* bare Ru(0001), reaction HfCp(NMe2)3 → Hf(C5H5)(NMe2)2* + NMe2* (HfCp(NMe2)3 = (cyclopentadienyl)tris(dimethylamido)hafnium) at a full inhibitor layer of butanal (bound by butanal → C4H7O* + ½ H2; 3.8 per nm²), less one molecule per cell,, 1.57 nm² cell: optB88-vdW//r2SCAN+rVV10 (remark: not checked against measurements; from a constrained structure, not a true saddle; the inhibitors move aside, over an unknown barrier; the top may be a constrained point on the way into the layer) TS energy relative to separated reactants 0.02 eV, shift of the transition-state energy by the inhibitor, inhibited less uninhibited surface, each at its best site 1.72 eV
* gas-phase reaction SnCl(NMe2)3 → SnCl(NMe2)2 + NMe2: PBE0-D3(BJ) Sn-N internuclear distance to the outgoing ligand in the undissociated reactant 2.006 Å, Wiberg-Mayer bond order to the leaving group (total) 0.82, relaxed force constant of the dissociating bond 272 N/m, Q<sub>Bader</sub>(L), L = leaving ligand, reactant geometry -0.50 e, bond snapping energy (electronic, unrelaxed fragments) 261 kJ/mol
* In-substituted AlN in the rocksalt structure (In cation-site fraction 41.7%), stress-free, one quasi-random Al28In20N48 cell: r2SCAN+rVV10 effective coordination number (ECN) of Al 5.3, mean Al bond length 2.059 Å, effective coordination number (ECN) of In 5.8, mean In bond length 2.243 Å, effective coordination number (ECN) of N 5.2, mean N bond length 2.119 Å
* amorphous mixed oxide of indium, gallium and zinc in the atomic proportions 1:3:2, Ga atom (neighbours O at 1.88, 1.88, 1.95 and 2.02 Å; H at 1.71 Å; nearest metal In at 3.01 Å; 1.71 Å from the defect) at an O vacancy holding one H (charge +1; as H on metal; the missing O was bonded to 1 In and 2 Ga; nearest metals Ga at 1.8 Å, In at 2.1 Å, Ga at 2.8 Å, Ga at 3.2 Å and Ga at 3.2 Å): r²SCAN (remark: not checked against measurements; a learned potential made the glass; without the cell's charged background, about 0.2 eV higher per unit of positive charge; with the core hole its sign may differ) initial-state Ga 1s core-level binding energy shift relative to the Ga average in the defect-free film 0.22 eV, ΔE<sub>B</sub>(Ga 1s, initial state) with respect to the same site in the defect-free cell 0.20 eV
* amorphous SiO<sub>2</sub> with 4.1 OH/nm², reaction Ru(dmbd)(CO)3 → Ru(dmbd)(CO)2* + CO (Ru(dmbd)(CO)3 = tricarbonyl(2,3-dimethylbutadiene)ruthenium) at a full inhibitor layer of (dimethylamino)trimethylsilane (bound by SiMe3(NMe2) + H* → SiC3H9* + C2H7N; 2.8 per nm²), less one molecule per cell,, 1.45 nm² cell: optB88-vdW//r2SCAN+rVV10 (remark: not checked against measurements; a spectator ligand has slipped on or left its metal; one patch of a glass that a learned potential made; the slab has a lower form) overall reaction energy, separated reactants to separated products 1.62 eV
* non-crystalline Al<sub>2</sub>O<sub>3</sub> on the (-201) plane of beta-phase Ga<sub>2</sub>O<sub>3</sub>, O atom (bonded to 3 Al at 1.78 to 1.84 Å; 4.6 Å from the defect's centre; 3.6 Å into the amorphous Al2O3 from the interface) at an O vacancy (charge +2; 5.4 Å into the amorphous Al2O3 from the interface) in a stack: HSE06 ΔSCF (remark: atoms' shifts narrowly missed their lab check; one small model of the interface; the glass has partly ordered; includes a wider rearrangement of the stack; atoms move off their sites) O 1s core-level shift (CLS) referenced to the same atom in the defect-free cell 1.40 eV
* bare RuAl (110) substrate, surface Al atom (bonded to 6 Ru and 4 Al, and to W of the adsorbate; 0.1 Å below the adsorbate-free surface's top heavy atom; one of 2 alike) beside reacted WCl6 (split into Cl4W (on Al and Ru) and 2 × Cl (on Al and Ru)), coverage 1.00 per nm²: RPBE ΔSCF on r2SCAN+rVV10 geometries (remark: its lab check passed, but had no case like this; its calibration, in a metal, may not carry over; other products may be lower) Al 2p3/2 core-level binding energy relative to E<sub>F</sub> (calibrated against one experimental peak) 72.07 eV
* fifth transition state in the aqueous cleavage of the Si-N bond of Si(OSiH3)2(NH2)-NHSiH3 (a cluster model of silicon oxynitride) by water (helped by H3PO4), 3 further explicit waters, etchant at 1 mol/L, associative path; at this point: Si-O breaks: B3LYP-D4/C-PCM Si(central)–N(leaving) bond length 1.946 Å, imaginary frequency magnitude 68 cm⁻¹